According to DFT (LDA), RuBi₄Br₂ [I4/m] (remark: doubtful: it includes the strain energy of another functional's geometry) has a formation energy of -0.4 eV per atom. At the rVV10 level, HfMn2Ga5 [I4/mmm] (spins ferromagnetic) (remark: doubtful: it includes the strain energy of another functional's geometry) shows a formation energy of -0.2 eV per atom. According to rVV10, C₇H₃F₂P [P2₁/m] has a formation energy of -0.2 eV per atom. At the MACE-MPA-0 (machine-learned potential) level, CdSe [P6₃/mmc] (started as NiAs type) (remark: doubtful: it includes the strain energy of another functional's geometry) shows a formation energy of -0.4 eV per atom. Experimentally, CdSe (hexagonal, P63mc) has a formation enthalpy of -144.8 kJ/mol (298 K). At the DFT (LDA) level, Fe₃CoNi₈ [Cmmm] (remark: doubtful: it includes the strain energy of another functional's geometry) shows a formation energy of -0.1 eV per atom. At the DFT-r2SCAN level, YMn₂GeSi [I4mm] (remark: doubtful) shows a formation energy of -0.6 eV per atom. According to RPA@r²SCAN, Pd3Al [Fm-3m] has a formation energy of -0.6 eV per atom. At the optB88-vdW level, La2NiAs [Pnma] (remark: doubtful: it includes the strain energy of another functional's geometry) shows a formation energy of -0.9 eV per atom. At the r²SCAN+SOC level, Rh₅Al₃ [Cmmm] shows a formation energy of -0.8 eV per atom. At the DFT (LDA) level, Cu₄ZrSnTe₆ [Cm] (remark: doubtful: it includes the strain energy of another functional's geometry) shows a formation energy of -0.1 eV per atom. At the revTPSS level, ordered PbS₀.₅Se₀.₅ [Pmn2₁] (remark: doubtful: it includes the strain energy of another functional's geometry) shows a formation energy of -0.5 eV per atom. At the DFT-PBEsol level, InAgTeSe [P2/m] shows a formation energy of -0.2 eV per atom. At the PET-OMAD-S+D3(BJ) (machine-learned potential) level, Ca5Se4Te [I4/m] shows a formation energy of -2.0 eV per atom. At the SCAN level, Hg₂PbSiAs₄ [I4̄2m] (remark: doubtful: it includes the strain energy of another functional's geometry) shows a formation energy of 0.1 eV per atom. According to DFT-PBEsol, Fe₅Co₂Ni [I4/mmm] has a formation energy of 0.0 eV per atom. At the DFT-PBEsol level, MnAu₉Pt₂ [P4/mmm] shows a formation energy of 0.0 eV per atom.